DFT results

- clean (001)-oriented monoclinic HfO2 surface, Cl atom (bonded to Ti, and to Hf of the surface) of intact adsorbed TiCl4, 0.95 nm⁻² coverage: r2SCAN ΔSCF on r2SCAN+rVV10 geometries (remark: not checked against measurements; the surface is metastable, as it has a lower form; at best metastable, as a reacted form is lower) Cl 2p3/2 binding energy shift relative to Cl bonded to Ti in gas-phase TiCl4 -1.12 eV, initial-state contribution to the Cl 2p3/2 core-level shift relative to Cl bonded to Ti in gas-phase TiCl4 0.05 eV, core-hole screening part of the Cl 2p3/2 CLS relative to Cl bonded to Ti in an isolated TiCl4 molecule -1.17 eV
- (0001) face of alpha-phase Al2O3, hydroxylated to 5.1 terminally bound and 5.1 bridge-bonded OH per nm², Cl atom (bonded to Al of the surface) of reacted BCl3 (split into BCl2 (on O) and Cl (on Al)), 0.73 nm⁻² coverage: PBEsol ΔSCF on r2SCAN+rVV10 geometries (remark: not checked against measurements; other products may be lower) Cl 2p3/2 binding energy shift relative to Cl bonded to B in gas-phase BCl3 -2.41 eV